{"formula": "TaN/o-Hf0.5Zr0.5O2/TaN stack in short circuit ((001)-oriented Pca2_1 film, Ta-terminated (111) electrodes)", "case": "8 cation planes thick, ordered alloy, rock-salt TaN strained to fit the film, abrupt single-domain model, polarization counted from cubic fluorite, with 1/2 O added and 1/2 H added for each outermost cation at its top interface, at the bottom electrode", "xc": "RPBE on r2SCAN+rVV10 geometries", "remark": "the same calculation in r2SCAN+rVV10 missed its lab check; an electrode reconstructed; a band edge may be pinned at the Fermi level; includes any change in the interface's bonding", "change in electron Schottky barrier height on polarization reversal (P away from minus toward the electrode) [eV]": -0.74}
{"formula": "amorphous ternary oxide containing indium and gallium in a mole ratio of 1 to 5", "case": "In atom (neighbours O at 2.11, 2.11, 2.13, 2.19, 2.21 and 2.46 Å; nearest metal Ga at 2.94 Å), undefected host, quenched structure no. 6", "xc": "r²SCAN", "remark": "not checked against measurements; a learned potential made the glass", "In 1s binding energy shift in the initial-state approximation, relative to the In mean in the pristine film [eV]": -0.01}
{"formula": "Si dangling bond (backed by three C) with N in place of the Si near the interface of SiO2 on the polar faces of 4H-SiC (model 2)", "case": "0.8 Å deep in 4H-SiC, interface 1, Si-face (0001) 4H-SiC/SiO2", "xc": "HSE", "remark": "one site in one model; this method missed its lab check", "E(+1/0) − EV in terms of the 4H-SiC valence band edge [eV]": 0.80}
{"formula": "Ru single atom on pristine 1T-phase PtSe2 monolayer, free-standing", "xc": "r2SCAN+rVV10", "remark": "this method missed its lab check; may not be converged; at its deepest site the atom has taken the place of one Pt, which it pushed off", "adsorption energy at the most stable site, relative to the isolated atom (positive = bound) [eV]": 3.77, "energy at the most stable site relative to bulk Ru [eV]": 2.91}
{"formula": "HNMe2 adsorbed on GaAs(110), with one OH on each top Ga and one H on each top As", "case": "associative (non-dissociative) adsorption at 0.74 nm⁻²", "xc": "r2SCAN+rVV10", "remark": "the surface is metastable, as it has a lower form; at best metastable, as a reacted form is lower in r2SCAN+rVV10; a bond of the surface opens", "E_def(surface) [eV]": 1.29, "deformation energy of the adsorbate [eV]": 0.05, "interaction energy between the deformed adsorbate and the deformed surface [eV]": -2.33, "nonlocal dispersion contribution to the adsorption energy [eV]": -0.23}
{"formula": "reaction in which Br2 in water oxidizes the cadmium–sulfur bond of the CdS model cluster Cd(OH)(H2O)2-SH", "case": "with 3 extra water molecules treated explicitly, 1 mol L⁻¹ etchant, oxidation via a multistep mechanism", "xc": "r2SCAN-D4/SMD//B3LYP-D4", "remark": "this method missed its lab check; includes the metal's uptake of water; the metal may hold too few waters", "Gibbs free energy of the reactant complex relative to the separated reactants at 25 °C [kJ/mol]": -6.2, "G_rel(INT1), separated-reactant reference, intact bond and no new group other than water on the metal, 25 °C [kJ/mol]": -62.5, "G(TS2) − G(separated reactants) for Br–Br breaking with 2 H transfers at 25 °C [kJ/mol]": -58.8, "ΔG(Int2) relative to separated reactants at 25 °C, with intact bond and no new group except water on the metal following oxidant splitting [kJ/mol]": -149.7, "Gibbs energy of the third activated complex (Cd-Br bond forming) minus the summed Gibbs energies of the individual reactants at 25 °C [kJ/mol]": -145.1, "Gibbs energy of the third intermediate relative to the separated reactants (with the bond whole and a new group other than water on the metal after the oxidant has split, 25 °C) [kJ/mol]": -167.2}
{"formula": "amorphous ternary oxide containing indium and gallium in a mole ratio of 2 to 1", "case": "O atom (of a hydroxyl; neighbours In at 2.12 Å (which has 6 O), In at 2.17 Å (6 O), In at 2.34 Å (6 O); H at 0.998 Å; 1.0 Å from the defect) at interstitial H (charge +1; as a hydroxyl; nearest metals In at 2.4 Å, In at 2.4 Å, In at 2.7 Å, Ga at 2.7 Å and Ga at 2.9 Å)", "xc": "r2SCAN with half a core hole", "remark": "such values missed their lab check; a learned potential made the glass", "oxygen K-edge absorption threshold shift ΔE relative to the same atom in the absence of the defect [eV]": 2.14, "change in oxygen K-edge X-ray absorption centroid energy from that of the same atom without the defect [eV]": 1.60}
{"formula": "the gas-phase dissociation CoCl2(NHMe2) → CoCl2 + HNMe2", "xc": "CCSD(T)//ωB97X-D3(BJ)", "remark": "not checked against measurements", "bond dissociation energy (BDE) at 0 K [eV]": 1.46}
{"formula": "product complex of the gas-phase protolysis TaCp(CO)4 + PH3 → Ta(PH2)(CO)4 + CpH", "case": "in the singlet electronic state", "xc": "PW6B95-D3(BJ)//ωB97X-D3(BJ)", "remark": "not checked against measurements", "298 K enthalpy referenced to the isolated reactants [kJ/mol]": 83.9}
{"formula": "amorphous ternary oxide containing indium and zinc in a mole ratio of 5 to 1", "case": "O atom (bonded to 4 In at 2.03 to 2.28 Å), undefected host, quenched structure no. 5", "xc": "HSE06 on r2SCAN geometries", "remark": "such values missed their lab check; a learned potential made the glass", "¹⁷O quadrupolar coupling constant C_Q [MHz]": -3.58}
{"formula": "gaseous YCp2(SH)", "case": "name: bis(cyclopentadienyl)(sulfanyl)yttrium", "xc": "ωB97M-V//ωB97X-D3(BJ)", "remark": "not checked against measurements", "vertical IP [eV]": 8.58, "adiabatic ionization energy [eV]": 7.99, "vertical EA [eV]": 0.17, "adiabatic electron affinity (EA_a) [eV]": 0.33, "vertical detachment energy of the anion [eV]": 0.39}
{"formula": "W_Sc substitutional defect at the Σ3 (112)[1-10] symmetric tilt GB in Al3Sc (L1_2)", "case": "one segregated atom for every 1.64 nm² of boundary", "xc": "RPBE", "remark": "not checked against measurements; the cut leaves faces that lie above the crystal's plain ones", "effect of solute on work of separation, per solute atom, Rice-Wang (positive = cohesion-enhancing, negative = embrittling), ground-state solute site on either fracture surface [eV]": -0.28}